Task: estimate the LDA result for trigonal Pd2In3 (space group P-3m1, trigonal).
Answer: calculated band gap 0.0 eV

Task: estimate the N12-SX result for cubic FrCsAgAlCl6 (space group F-43m, cubic).
Answer: calculated band gap 3.6 eV

Q: What does HSE06 give for monoclinic BaSrPtCl (space group P21/m, monoclinic)?
A: The bulk modulus is 32 GPa.

Task: estimate the r2SCAN result for Ba2Sb2O2Te3 (space group C2/m) (remark: doubtful).
Answer: electron effective mass 0.26 m_e

Q: What does LDA give for monoclinic InSbS4 (space group P2/m, monoclinic) (remark: doubtful: the gap is so narrow that the bands may be inverted)?
A: The electron effective mass is 0.59 m_e.

Task: estimate the PBEsol result for Sc6In2CN (space group Fm-3m).
Answer: longitudinal speed of sound in a polycrystal 6.819 km/s, transverse speed of sound in a polycrystal 4.253 km/s and elastic Debye temperature 535.3 K

Q: What does PET-OMAD-S (machine-learned potential) give for D022 VNi3 (-1.5% (001) biaxial strain)?
A: The lowest optical phonon at the zone centre (negative if imaginary) is 211.1 cm⁻¹.

Task: estimate the r2SCAN result for Ba4CoCuO6 (space group C2/m).
Answer: magnetic moment 0.2 μB/atom

Q: What does PBEsol give for CaH2 (space group P42/mnm)?
A: The energy relative to the Pnma structure is 157.5 meV/atom.

Task: estimate the vdW-DF3-opt2 result for tetragonal Ba2Sc2P2N (space group I4/mmm, tetragonal).
Answer: density of states within about 0.2 eV of the Fermi level 0.483 states/eV per atom

Task: estimate the PBEsol result for ZrSn2O6 (space group P-31m).
Answer: bulk modulus 193 GPa

Q: What does LDA (VWN) give for L11 PtCu (space group R-3m, rhombohedral) (external pressure of 9 GPa)?
A: The calculated band gap is 0.0 eV.

Task: estimate the r2SCAN result for tetragonal BaGa2Te4 (space group P4/nbm, tetragonal).
Answer: hole mass (harmonic mean over directions) 0.647 m_e and highest zone-centre vibration of the computed cell 234.4 cm⁻¹

Q: What does LAK give for cubic ScRhNiZn (space group F-43m, cubic)?
A: The mean Fermi velocity is 3.393 10⁵ m/s.

Q: What does LAK give for Ti3MoRu2 (space group P4/mmm) (remark: doubtful: it includes the strain energy of another functional's geometry)?
A: The formation energy is -0.6 eV/atom.

Task: estimate the HSE06 result for rhombohedral Hg4MgS5 (space group R-3m, rhombohedral).
Answer: formation energy -0.3 eV/atom